How well do first-principles methods describe tetragonal Fe3B (I-4)?

Density: calculated: r2SCAN 7.5 g/cm³ | experiment: 7.3 g/cm³ (tetragonal, theoretical density)